First-principles data

compound; space group; functional; absorption of a small sphere in water (400 to 700 nm) [μm²/μm³]; absorption of a small sphere in water (700 to 1350 nm) [μm²/μm³]
LaNiAl9; P6_3/mmc, hexagonal; r2SCAN; 9.2; 2.5
B82-Zr2Al; P6_3/mmc, hexagonal; r2SCAN; 12; 5.3